Simulation summary

CH3OH* → CH2OH* + H* on Ru(10-11) / rev-vdW-DF2 (remark: this method missed its lab check) / transition-state energy relative to the adsorbed reactant 0.52 eV / ETS relative to the gas-phase reactant -0.30 eV